Computed values

Compound & Case & Functional & Triplet–quintet electronic energy gap, E(triplet) − E(quintet) [eV] \\
\hline
gaseous CoFCl(tmeda)⁺ & quintet, cation of: chlorofluoro(tetramethylethylenediamine)cobalt & PBE0-D3(BJ)//ωB97X-D3(BJ) & 0.52 \\